Q: What does DFT-r2SCAN give for the barium metatantalate(010) surface (space group C2/m) (7.8 Å thin film)?
A: The surface energy is 0.81 J/m^2.

Q: What does DFT-r2SCAN give for the TlKCl4(001) surface (space group I41/a) (11.3 Å thin film)?
A: The surface energy is 0.11 J/m^2.